Computed values

[r2SCAN] intermetallic Sr2Pd4Ga3Bi [No. 115]: elastic shear modulus = 20.9 GPa, elastic modulus = 57.9 GPa, negative ratio of transverse to axial strain = 0.38, mass per unit volume = 7.96 g cm⁻³, bulk modulus of elasticity = 82.9 GPa, AU = 0.37
[r²SCAN+rVV10] C28H26Cu2N6S4 [P-1]: elastic shear modulus = 6.2 GPa, elastic modulus = 16.5 GPa, negative ratio of transverse to axial strain = 0.33, mass per unit volume = 1.70 g cm⁻³, bulk modulus of elasticity = 14.2 GPa, AU = 3.8
[r2SCAN] calcium palladium zinc phosphide Ca2Pd7ZnP3 [No. 119]: elastic shear modulus = 43.0 GPa, elastic modulus = 116 GPa, negative ratio of transverse to axial strain = 0.35, mass per unit volume = 7.52 g cm⁻³, bulk modulus of elasticity = 129 GPa, AU = 0.11
[r²SCAN+rVV10] C7H9BrClNO4 [No. 2]: elastic shear modulus = 5.5 GPa, elastic modulus = 14.5 GPa, negative ratio of transverse to axial strain = 0.32, mass per unit volume = 1.96 g cm⁻³, bulk modulus of elasticity = 12.1 GPa, AU = 3.0
[r2SCAN] Ag2HgSiSeS3 [No. 8]: elastic shear modulus = 15.7 GPa, elastic modulus = 42.9 GPa, negative ratio of transverse to axial strain = 0.37, mass per unit volume = 5.56 g cm⁻³, bulk modulus of elasticity = 52.9 GPa, AU = 0.62
[r2SCAN] intermetallic TaNiZn [No. 189]: elastic shear modulus = 85.7 GPa, elastic modulus = 224 GPa, negative ratio of transverse to axial strain = 0.31, mass per unit volume = 12.3 g cm⁻³, bulk modulus of elasticity = 195 GPa, AU = 0.25
[r2SCAN] lanthanum carbide LaC8 [No. 191]: elastic shear modulus = 106 GPa, elastic modulus = 266 GPa, negative ratio of transverse to axial strain = 0.26, mass per unit volume = 3.84 g cm⁻³, bulk modulus of elasticity = 148 GPa, AU = 15
[r²SCAN+rVV10] phosphorus heptabromide [No. 62]: elastic shear modulus = 3.7 GPa, elastic modulus = 10.1 GPa, negative ratio of transverse to axial strain = 0.36, mass per unit volume = 3.82 g cm⁻³, bulk modulus of elasticity = 10.8 GPa, AU = 1.1
[r2SCAN] lanthanum disulfide [No. 62]: elastic shear modulus = 40.7 GPa, elastic modulus = 103 GPa, negative ratio of transverse to axial strain = 0.26, mass per unit volume = 4.82 g cm⁻³, bulk modulus of elasticity = 70.9 GPa, AU = 0.14 [experiment: LaS2 (phase not stated): density 4.77 g/cm³ (pycnometry)]
[r2SCAN] Pr5B2C5 [No. 130]: elastic shear modulus = 58.2 GPa, elastic modulus = 145 GPa, negative ratio of transverse to axial strain = 0.25, mass per unit volume = 6.24 g cm⁻³, bulk modulus of elasticity = 96.6 GPa, AU = 0.19
[r2SCAN] MnRhPt2 [P4/mmm]: elastic shear modulus = 108 GPa, elastic modulus = 280 GPa, negative ratio of transverse to axial strain = 0.29, mass per unit volume = 15.6 g cm⁻³, bulk modulus of elasticity = 224 GPa, AU = 0.43
[r2SCAN] yttrium iron ruthenium boride YFeRuB2 [No. 119]: elastic shear modulus = 80.8 GPa, elastic modulus = 189 GPa, negative ratio of transverse to axial strain = 0.17, mass per unit volume = 6.82 g cm⁻³, bulk modulus of elasticity = 95.6 GPa, AU = 0.55
[r²SCAN+U] La2FeSbO7 [No. 74]: elastic shear modulus = 82.2 GPa, elastic modulus = 213 GPa, negative ratio of transverse to axial strain = 0.29, mass per unit volume = 6.36 g cm⁻³, bulk modulus of elasticity = 171 GPa, AU = 0.04
[r²SCAN+rVV10] Zn2Sn2SbAs3 [No. 5]: elastic shear modulus = 33.0 GPa, elastic modulus = 83.7 GPa, negative ratio of transverse to axial strain = 0.27, mass per unit volume = 5.62 g cm⁻³, bulk modulus of elasticity = 60.5 GPa, AU = 0.59
[r2SCAN] MgNbPd2 [P4/mmm]: elastic shear modulus = 68.5 GPa, elastic modulus = 177 GPa, negative ratio of transverse to axial strain = 0.30, mass per unit volume = 8.66 g cm⁻³, bulk modulus of elasticity = 144 GPa, AU = 0.70
[r²SCAN+rVV10] BaSnOTe [Pnma]: elastic shear modulus = 19.6 GPa, elastic modulus = 49.9 GPa, negative ratio of transverse to axial strain = 0.27, mass per unit volume = 5.96 g cm⁻³, bulk modulus of elasticity = 34.8 GPa, AU = 2.5
[r²SCAN+U] CuNi2AsO6 [No. 146]: elastic shear modulus = 90.4 GPa, elastic modulus = 235 GPa, negative ratio of transverse to axial strain = 0.30, mass per unit volume = 6.11 g cm⁻³, bulk modulus of elasticity = 196 GPa, AU = 0.13
[r2SCAN] TaNi5 [F-43m]: elastic shear modulus = 117 GPa, elastic modulus = 304 GPa, negative ratio of transverse to axial strain = 0.29, mass per unit volume = 11.4 g cm⁻³, bulk modulus of elasticity = 244 GPa, AU = 0.03
[r2SCAN] intermetallic Sr12Zn6Al [No. 204]: elastic shear modulus = 9.6 GPa, elastic modulus = 24.7 GPa, negative ratio of transverse to axial strain = 0.28, mass per unit volume = 3.48 g cm⁻³, bulk modulus of elasticity = 18.9 GPa, AU = 0.11
[r²SCAN+rVV10] Zn2P2Se6 [C2/m]: elastic shear modulus = 17.9 GPa, elastic modulus = 45.4 GPa, negative ratio of transverse to axial strain = 0.26, mass per unit volume = 4.82 g cm⁻³, bulk modulus of elasticity = 25.7 GPa, AU = 4.8
[r2SCAN] RuRh7 [Fm-3m]: elastic shear modulus = 170 GPa, elastic modulus = 426 GPa, negative ratio of transverse to axial strain = 0.25, mass per unit volume = 12.5 g cm⁻³, bulk modulus of elasticity = 290 GPa, AU = 0.29
[r2SCAN] intermetallic Ir2PdZn4 [No. 139]: elastic shear modulus = 76.5 GPa, elastic modulus = 200 GPa, negative ratio of transverse to axial strain = 0.31, mass per unit volume = 11.9 g cm⁻³, bulk modulus of elasticity = 172 GPa, AU = 0.71
[r2SCAN] indium niobium sulfide InNbS2 [No. 194]: elastic shear modulus = 28.2 GPa, elastic modulus = 72.3 GPa, negative ratio of transverse to axial strain = 0.28, mass per unit volume = 5.40 g cm⁻³, bulk modulus of elasticity = 54.6 GPa, AU = 3.4
[r2SCAN] intermetallic Sc2NiIrAl4 [No. 38]: elastic shear modulus = 62.5 GPa, elastic modulus = 160 GPa, negative ratio of transverse to axial strain = 0.28, mass per unit volume = 5.64 g cm⁻³, bulk modulus of elasticity = 119 GPa, AU = 0.64
[r2SCAN] Sc6AsSe2S3 [C2/m]: elastic shear modulus = 56.0 GPa, elastic modulus = 141 GPa, negative ratio of transverse to axial strain = 0.26, mass per unit volume = 4.36 g cm⁻³, bulk modulus of elasticity = 95.9 GPa, AU = 0.90
[r2SCAN] intermetallic ScCu4In [No. 216]: elastic shear modulus = 67.7 GPa, elastic modulus = 173 GPa, negative ratio of transverse to axial strain = 0.27, mass per unit volume = 7.97 g cm⁻³, bulk modulus of elasticity = 128 GPa, AU = 0.10
[r2SCAN] calcium lanthanum palladium silicide CaLaPdSi3 [No. 69]: elastic shear modulus = 54.5 GPa, elastic modulus = 135 GPa, negative ratio of transverse to axial strain = 0.24, mass per unit volume = 4.77 g cm⁻³, bulk modulus of elasticity = 84.3 GPa, AU = 0.43
[r2SCAN] ordered Ta0.5Nb0.5Co [No. 11]: elastic shear modulus = 80.5 GPa, elastic modulus = 213 GPa, negative ratio of transverse to axial strain = 0.33, mass per unit volume = 11.4 g cm⁻³, bulk modulus of elasticity = 204 GPa, AU = 2.0
[r2SCAN] Zn3Ga12Al [P-1]: elastic shear modulus = 20.6 GPa, elastic modulus = 55.9 GPa, negative ratio of transverse to axial strain = 0.35, mass per unit volume = 6.29 g cm⁻³, bulk modulus of elasticity = 61.1 GPa, AU = 2.3
[r2SCAN] manganese iron silicide MnFe3Si8 [No. 123]: elastic shear modulus = 125 GPa, elastic modulus = 309 GPa, negative ratio of transverse to axial strain = 0.23, mass per unit volume = 4.99 g cm⁻³, bulk modulus of elasticity = 188 GPa, AU = 0.29
[r²SCAN+rVV10] strontium scandium bismuth sulfide Sr2Sc2Bi2S [No. 139]: elastic shear modulus = 24.9 GPa, elastic modulus = 63.9 GPa, negative ratio of transverse to axial strain = 0.29, mass per unit volume = 5.81 g cm⁻³, bulk modulus of elasticity = 49.4 GPa, AU = 1.2
[r2SCAN] BiGeF7 [No. 4]: elastic shear modulus = 28.9 GPa, elastic modulus = 70.4 GPa, negative ratio of transverse to axial strain = 0.22, mass per unit volume = 5.44 g cm⁻³, bulk modulus of elasticity = 38.6 GPa, AU = 2.2